Computed values

Sr3RuFe2S9 (space group P-3m1) / SCAN+rVV10 / total magnetic moment per atom 0.73 μ_B/atom
Mo4GaTe4Se4 (space group F-43m) / HSE06 / total magnetic moment per atom 0.08 μ_B/atom
FePt3Mg2 (space group P4/mmm) / PBEsol / total magnetic moment per atom 0.60 μ_B/atom
MnCo7 (space group Fm-3m) / MGGAC / total magnetic moment per atom 1.91 μ_B/atom
MgFe2Pd9 (space group I4/mmm), I4/mmm-ordered, unlike-pair fraction 67% / PBEsol / total magnetic moment per atom 0.70 μ_B/atom
Pt2Co3Ni2Al7 (space group P2/m) / r2SCAN / total magnetic moment per atom 0.26 μ_B/atom
Fe4ZnGaN2 (space group P-6m2) / r2SCAN / total magnetic moment per atom 0.94 μ_B/atom
CsRb2MnO4 (space group I-42m) / PBEsol / total magnetic moment per atom 0.25 μ_B/atom
inverse trirutile WV2O6, uniaxial strain ε = -0.75% along [100] / r2SCAN / total magnetic moment per atom 0.44 μ_B/atom
Hf3FeIr2 (space group P4/mmm), on the lattice of Hf3FeCo2 / r2SCAN (remark: doubtful) / total magnetic moment per atom 0.28 μ_B/atom
Rb2TlTb3S6 (space group C2/m), at 0.5 GPa / PBEsol / total magnetic moment per atom 1.50 μ_B/atom
Sc3Ag3VTe8 (space group R-3m), at 6 GPa / r2SCAN / total magnetic moment per atom 0.12 μ_B/atom
Co5Ga3 (space group Cmmm) / PBEsol / total magnetic moment per atom 0.48 μ_B/atom
Mn2Co3Sn (space group P-3m1), constrained to the Mn2Co3Ge lattice / WC / total magnetic moment per atom 1.50 μ_B/atom
VIrCoGa (space group F-43m) / AM05 / total magnetic moment per atom 0.50 μ_B/atom
Mn3Fe2Ni (space group I4/mmm) / r2SCAN / total magnetic moment per atom 1.84 μ_B/atom